## SeS<sub>5</sub> [P1]
MACE-MPA-0+D3(BJ) (machine-learned potential) results
remark: doubtful: it relaxed to a cell whose proportions differ from the given one's by over 8%
Θ<sub>D</sub> (elastic): 144.6 K

## Ga<sub>2</sub>Pt<sub>2</sub>Y(100) surface [I4/mmm], 6.2 Å film
PBE results
calculated band-gap energy: 0.00 eV

## BiSbS<sub>3</sub>, neutral antisite antimony on the sulfur sublattice (next to 1 Bi and 2 Sb) in a sheet, 20-atom cell
r2SCAN results
vertical distance between the top and bottom atoms: 6.961 Å
average outward displacement of the defect's nearest neighbors: -0.023 Å
maximum host-atom displacement Δr<sub>max</sub>: 0.135 Å

## SnAl<sub>3</sub>(100) surface [I4/mmm], 8.5 Å film
r2SCAN results
DOS within ~0.2 eV of E<sub>F</sub>: 0.452 states/eV per atom

## SnMg<sub>3</sub> [Cmmm]
revPBE+D3 results
DOS within ~0.4 eV of E<sub>F</sub>: 0.406 states/eV per atom

## InAl<sub>3</sub>Sc<sub>6</sub>N<sub>10</sub> [Pm]
PBE results
remark: doubtful: it includes the strain energy of another functional's geometry
mixing energy relative to Sc<sub>3</sub>In<sub>2</sub>N<sub>5</sub> and Sc<sub>3</sub>Al<sub>2</sub>N<sub>5</sub> in the R-3m structure: 29.36 meV atom⁻¹

## SiC(100) surface [C2/m], 19.9 Å film
HSE06 results
calculated band-gap energy: 1.35 eV
measured: bulk SiC (2H, P63mc): band gap 3.33 eV (indirect, exciton gap)

## L12 Cu<sub>3</sub>Pt
PBE results
lattice constant a: 3.730 Å
ρ<sub>calc</sub>: 12.34 g/cm3
mean NN distance: 2.638 Å
smallest interatomic separation: 2.638 Å
measured: a = 3.682 Å (ordered Cu3Au type)

## Si<sub>2</sub>CGe [Pmn2<sub>1</sub>]
r2SCAN+rVV10 results
DOS within ~0.4 eV of E<sub>F</sub>: 0.085 states/eV per atom

## SnCdO<sub>3</sub>(001) surface [C2/m], 7.2 Å film
PBE results
conduction band minimum below the vacuum level: 6.31 eV

## Co<sub>2</sub>Ru(0001) surface [P-3m1], 6.1 Å film
LDA results
remark: not the ground state; doubtful: it includes the strain energy of another functional's geometry
surface energy: 2.90 J/m²

## CdPbSn<sub>2</sub>SeTe<sub>3</sub> [Pmmm]
r2SCAN results
DOS within ~0.4 eV of E<sub>F</sub>: 0.097 states/eV per atom

## AlGaNAs [P3m1]
PBE results
DOS within ~0.4 eV of E<sub>F</sub>: 0.110 states/eV per atom

## monoclinic ZrO<sub>2</sub>(001) surface, 10.4 Å film
HSE06@PBE results
VBM depth below vacuum: 8.25 eV

## NbTaO<sub>5</sub> [Pmc2<sub>1</sub>]
PBE results
average distance between Nb and its 5 nearest neighbours: 1.937 Å

## ScYN<sub>2</sub>(110) surface [P4/mmm], 9.4 Å film
PBE results
remark: doubtful: it includes the strain energy of another functional's geometry
surface energy: 0.86 J/m²